Task: estimate the WC result for CdAlInS4 (I-4) (remark: doubtful: it includes the strain energy of another functional's geometry).
Answer: formation energy referenced to the I4/m phases of CdIn2S4 and CdAl2S4 3.232 meV/atom